Calculated properties

CsBiTe2 (R-3m)
functional: HSE06
computed band gap: 1.59 eV

Cs2OsBr6 (I4/mmm)
functional: r2SCAN+rVV10
computed band gap: 0.39 eV

NiSc2Se5 (C2/m)
functional: r2SCAN+rVV10
computed band gap: 0.00 eV

Ga5TiO4 (P63/mmc)
functional: r2SCAN
computed band gap: 0.00 eV

Gd2Zn2O5 (P2/m)
functional: r2SCAN
computed band gap: 2.52 eV

SbBrCl3 (P1)
functional: G0W0 with spin-orbit coupling
computed band gap: 2.90 eV

InHfSbS5 (Pnma)
functional: r2SCAN
computed band gap: 1.41 eV

Cu3Al (C2)
functional: r2SCAN+rVV10
computed band gap: 0.00 eV

PtTi2O6 (Pnnm)
functional: r2SCAN
computed band gap: 0.92 eV

La2CuTiO6 (C2/c)
functional: HSE06
computed band gap: 3.02 eV

Mo2Be17 (P63/mmc)
functional: r2SCAN
computed band gap: 0.00 eV

CoPtGa2Te6 (P-3m1)
functional: r2SCAN+rVV10
computed band gap: 0.00 eV

ZrMn3Rh4Ga2 (R-3m)
functional: r2SCAN
computed band gap: 0.00 eV

SrCuZnF7 (P21/c)
functional: HSE06
computed band gap: 3.63 eV

LuCu7O12 (Im-3)
functional: r2SCAN+U
computed band gap: 0.00 eV

NaBaAlWO6 (P42/mmc)
functional: HSE06
computed band gap: 3.88 eV

Ga(HF2)F2 (Cc)
functional: r2SCAN+rVV10
computed band gap: 6.37 eV

Ba2(AsO4)F (C2/m)
functional: r2SCAN
computed band gap: 5.05 eV

Pb2RhOsO6 (C2/m)
functional: r2SCAN
computed band gap: 0.00 eV

Ge2ReO6 (P-31m)
functional: HSE06
computed band gap: 2.53 eV

CoIr7 (Fm-3m)
functional: r2SCAN
computed band gap: 0.00 eV

LaGaWO6 (R3)
functional: r2SCAN
computed band gap: 3.26 eV

Ni3Fe3O8 (Imma)
functional: r2SCAN+U
computed band gap: 0.00 eV

BiCu2O3 (I4/mmm)
functional: r2SCAN+rVV10
computed band gap: 0.00 eV